First-principles data

## TaCr2 (space group Fd-3m)
LDA results
electronic density of states near the Fermi level (within about 0.4 eV): 1.087 states/eV per atom

## CaSi2 (space group I41/amd)
mBEEF results
electronic density of states near the Fermi level (within about 0.4 eV): 0.259 states/eV per atom

## 2H-niobium disulphide (space group P63/mmc), substitutional Br on the S site, 25% Br
HSE results
electronic density of states near the Fermi level (within about 0.4 eV): 0.365 states/eV per atom

## Cu3 Mg2 Zn1 (space group P63/mmc)
SG4 results
electronic density of states near the Fermi level (within about 0.4 eV): 0.348 states/eV per atom